First-principles data

crystal; symmetry; method; modulus of elasticity in shear [GPa]; Young's modulus [GPa]; Poisson's ratio; crystallographic density Dx [g/cm^3]; incompressibility K [GPa]; universal anisotropy index A^U; experiment
AlRh6Fe; No. 12; r²SCAN; 111; 290; 0.30; 10.7; 242; 0.71; -
Pt4GaSn; P4/mmm; r²SCAN; 38.8; 108; 0.40; 14.9; 175; 3.4; -
ZnAgLa; No. 44; r²SCAN; 17.2; 47.1; 0.37; 7.42; 59.4; 0.46; -
BiHf4SbP2; No. 187; r²SCAN; 72.5; 182; 0.26; 11; 124; 0.68; -
GaPdPt2; No. 123; r²SCAN; 65.9; 179; 0.36; 15.9; 217; 0.37; -
LaPtCuAl5; Imm2; r²SCAN; 61.6; 154; 0.25; 6.10; 104; 0.10; -
Rh5Ge3; Pbam; r²SCAN; 61.0; 165; 0.35; 10.7; 172; 0.79; density = 11.6 g/cm³ (orthorhombic, pycnometric)
Y2CoS2O14Te2; No. 2; r2SCAN+U; 25.4; 61.7; 0.21; 4.28; 29.1; 2.2; -